First-principles data

| formula | symmetry | system | theory | remark | γ_surf [J m⁻²] |
|---|---|---|---|---|---|
| MnMg3O4 | I4/mmm | (100) face, thickness t = 10.6 Å | rigid-ion Morse (force field) | not the ground state | 1.05 |
| SnPdBa | P2_13 | (110) face, thickness t = 10.0 Å | SevenNet-l3i5 (machine-learned potential) | - | 0.38 |
| Pt3Ir | P4/nmm | (100) face, thickness t = 5.5 Å | PET-OMat-S (machine-learned potential) | - | 1.69 |
| scandium antimonide | P6_3/mmc | (11-20) face, thickness t = 4.1 Å | GGA-PBEsol | - | 0.89 |
| Hf3Ca2O8 | C2/m | (100) face, thickness t = 10.5 Å | GGA-PBEsol | - | 0.75 |
| HfGe | Cmcm | (100) surface, 9.3 Å film | r2SCAN+D3(BJ)+SOC | doubtful: it includes the strain energy of another functional's geometry | 2.41 |
| Al4Ir5W | P4/mmm | (110) face, thickness t = 6.2 Å | GGA-PBEsol | - | 2.61 |
| RbCl2F | P4/mmm | (110) surface, 14.0 Å film | HSE | - | 0.09 |
| Ti2HfN2 | Immm | (100) face, thickness t = 6.2 Å | r²SCAN | - | 2.99 |
| BaScSn | P4/nmm | (100) surface, 7.4 Å film | HSE | doubtful: it includes the strain energy of another functional's geometry | 0.79 |
| Rh2MnTi | P4/mmm | (110) face, thickness t = 4.3 Å | r²SCAN | doubtful: it includes the strain energy of another functional's geometry | 1.99 |
| barium hexaboride | Pm-3m | (110) face, thickness t = 9.0 Å | GGA-PBEsol | - | 2.83 |
| L21 GaNi2Nb | - | (110) face, thickness t = 8.4 Å | MACE-MPA-0 (machine-learned potential) | - | 1.73 |
| Sc4NbCo5 | P4/mmm | (110) surface, 8.7 Å film | r²SCAN | - | 1.95 |
| NbPd4 | I4/m | (100) surface, 9.4 Å film | r²SCAN | - | 2.11 |
| Ga2Ge2O7 | C2/m | (010) face, thickness t = 8.5 Å | SevenNet-0 (machine-learned potential) | - | 0.68 |
| NbZrSi | Pnma | (010) face, thickness t = 7.2 Å | r²SCAN | - | 2.44 |
| CaBi | P4/mmm | (110) surface, 5.2 Å film | HSE | doubtful: it includes the strain energy of another functional's geometry | 0.57 |
| Fe2Ir5Ni2 | C2/m | (100) surface, 10.5 Å film | HISS | not the ground state; doubtful: it includes the strain energy of another functional's geometry | 2.95 |
| NiPt3 | R-3m | (11-20) face, thickness t = 8.2 Å | r²SCAN | - | 2.27 |
| La4Ba2Sb3O2 | I4/mmm | (101) face, thickness t = 9.7 Å | MACE-MPA-0 (machine-learned potential) | - | 0.57 |
| InPt2La2 | P4/mbm | (100) face, thickness t = 7.8 Å | MS0 | doubtful: it includes the strain energy of another functional's geometry | 1.22 |
| CoPuC2 | Amm2 | (010) face, thickness t = 11.2 Å | GGA-PBEsol | doubtful | 2.55 |
| Ba2Au6AgZn | C2/m | (010) surface, 13.8 Å film | r²SCAN | - | 0.61 |